Calculated properties

compound, space group, system, method, remark, result
ordered ZnS0.5Se0.5, P3m1, "uniaxial strain ∥ [0001]: +1%, transverse dimensions constant", DFT-PBEsol, -, harmonic average of the effective mass of holes over crystal directions 0.332 m0; E_strain 0.713 meV per atom; uniaxial normal stress (compression negative) 1.309 GPa
LiInTe2, P-4m2, -, DFT-PBE, -, harmonic average of the effective mass of holes over crystal directions 0.316 m0; G_VRH 11.13 GPa; modulus of elasticity (Hill average) 29.10 GPa; C11 50.15 GPa; C12 10.82 GPa
In3AlP3As, P3m1, -, DFT (LDA), -, harmonic average of the effective mass of holes over crystal directions 0.120 m0
HfSn3Se6S2, -, "nanosheet, +1.5% equibiaxial in-plane strain", DFT-PBEsol, doubtful: the gap is so narrow that the bands may be inverted, harmonic average of the effective mass of holes over crystal directions 0.466 m0
In3P2As, Imm2, -, DFT-r2SCAN, -, harmonic average of the effective mass of holes over crystal directions 0.129 m0; G_VRH 32.76 GPa; modulus of elasticity (Hill average) 83.97 GPa; Poisson's ratio (Hill) 0.282; empirically estimated Vickers hardness 4.946 GPa
GeSi6C7, R3m, in the SnSi6C7 lattice, DFT-r2SCAN, -, harmonic average of the effective mass of holes over crystal directions 0.562 m0
MgZn3SeTe3, P3m1, at a pressure of 3 GPa, r²SCAN+SOC, -, harmonic average of the effective mass of holes over crystal directions 0.280 m0
Ga3ScO6, Cm, -, DFT-PBE, doubtful, harmonic average of the effective mass of holes over crystal directions 1.067 m0
TiSiO4, F-43m, -, PBE+U, doubtful, harmonic average of the effective mass of holes over crystal directions 1.700 m0
ordered Al0.25Ga0.75N, P-43m, in the Sc3AlN4 lattice, LAK, -, harmonic average of the effective mass of holes over crystal directions 0.367 m0
AgTaO3, Pm-3m, -, DFT-r2SCAN, -, harmonic average of the effective mass of holes over crystal directions 1.605 m0
Al4TeSe2S, -, "nanosheet, in-plane uniaxial ε = +4%, ⊥ shortest lattice translation, other dimensions kept constant", PBEsol+D3, -, harmonic average of the effective mass of holes over crystal directions 0.235 m0; E_strain 9.750 meV per atom; 2D uniaxial stress σ (positive in tension) 2.620 N/m
Mo2Se3Te, P3m1, -0.5% biaxial strain in the (0001) plane, DFT-r2SCAN, -, harmonic average of the effective mass of holes over crystal directions 1.136 m0
GeC3O8, C2, +1.5% isotropic strain within the (001) plane, DFT-r2SCAN, -, harmonic average of the effective mass of holes over crystal directions 2.061 m0; E_strain 1.883 meV per atom; mean in-plane normal stress in the tension-positive convention 2.726 GPa
ordered In0.5Ga0.5S, R3m, +2% isotropic strain within the (0001) plane, DFT (LDA), -, harmonic average of the effective mass of holes over crystal directions 0.181 m0; E_strain 6.199 meV per atom; mean in-plane normal stress in the tension-positive convention 2.112 GPa
Sr2ZrSnO6, P4/m, +2% isotropic strain within the (001) plane, AM05, -, harmonic average of the effective mass of holes over crystal directions 1.171 m0
CdHgV2O7, C2, -, AM05, -, harmonic average of the effective mass of holes over crystal directions 1.730 m0
PbSiCl6, C2, -2.4% [100] uniaxial strain, RPBE+D3, -, harmonic average of the effective mass of holes over crystal directions 2.398 m0
Pb2ZrTiO6, P4mm, -1% biaxial strain in the (100) plane, DFT-PBEsol, -, harmonic average of the effective mass of holes over crystal directions 0.514 m0; E_strain 2.066 meV per atom; mean in-plane normal stress in the tension-positive convention -2.197 GPa
WMo3S3Se5, P3m1, -2.4% isotropic strain within the (0001) plane, DFT-PBEsol, doubtful: the gap is so narrow that the bands may be inverted, harmonic average of the effective mass of holes over crystal directions 1.251 m0
NaCl-type SrSe, -, +3% isotropic strain within the (001) plane, WC, -, harmonic average of the effective mass of holes over crystal directions 0.414 m0
ZrSi3O8, C222, -, DFT-PBE, doubtful, harmonic average of the effective mass of holes over crystal directions 2.916 m0
RbK5Cl6, C2/m, +1.5% biaxial strain in the (100) plane, PBE+D3, -, harmonic average of the effective mass of holes over crystal directions 1.813 m0; E_strain 1.125 meV per atom; mean in-plane normal stress in the tension-positive convention 0.353 GPa
ordered SnS0.5Se0.5, P21/m, -, LDA (VWN), doubtful, harmonic average of the effective mass of holes over crystal directions 0.414 m0